Crystal, Symmetry, Case, measured, Method, Remark, Static k value
O2Si, I41/amd, -, O2Si (phase not stated): static permittivity = 3.9, PBEsol, -, 8.9
AsNbO4, P-1, -, -, r2SCAN, -, 19.1
HgBeS2, P3m1, -, -, PBEsol, doubtful, 12.8
elpasolite Cl6Cs2LiY, -, -, -, LDA, -, 8.8
ordered AlAs0.875Sb0.125, Pm, under biaxial strain of -1% in the (001) plane, -, PBEsol, doubtful, 11.8
rock-salt AgCl, Fm-3m, -1.5% uniaxial strain along [001], "unstrained AgCl (cerargyrite, Fm-3m): static permittivity = 12.3", r2SCAN, -, 11.0
Cd2S2SeZn, Imm2, -, -, PBEsol, doubtful, 10.2
thorianite (O2Th), -, under biaxial strain of +1% in the (001) plane, unstrained O2Th (Fm-3m): static permittivity = 18.9 (298 K), r2SCAN, -, 21.8
S2W, P63/mmc, under biaxial strain of +0.8% in the (0001) plane, -, PBE+D3(BJ), -, 11.7
B2 ClCs, -, under biaxial strain of +1.5% in the (111) plane, unstrained ClCs (Pm-3m): static permittivity = 7.2 (infrared reflectivity oscillator fit), PBEsol, -, 9.0
O3Y2, Pbcn, -, O3Y2 (Ia-3): static permittivity = 15 (gate dielectric), PBE, -, 20.5
BeS2Zn, R3m, under biaxial strain of +3% in the (0001) plane, -, PBEsol, -, 8.8
2H-AlP, -, -, "AlP (zincblende, F-43m): static permittivity = 9.8", r²SCAN+D3(BJ), -, 9.5
anatase-type O2Sn, I41/amd, -, "O2Sn (cassiterite, P42/mnm): static permittivity = 14 (natural mineral, dielectric-liquid separation method)", PBEsol, -, 9.6
ordered LiCl0.5Br0.5, P3m1, under biaxial strain of -1% in the (0001) plane, -, r2SCAN, -, 4.6
ordered Mg0.5Zn0.5O, P-6m2, -, -, PBEsol, -, 11.4